First-principles data

When hexagonal Ti3NiRh2Ga3 intermetallic [No. 189] is calculated with DFT-r2SCAN, the energy of formation is -0.74 eV/atom.
When BiIn2MoO8 [Cmmm] is calculated with DFT-r2SCAN, the energy of formation is -1.69 eV/atom.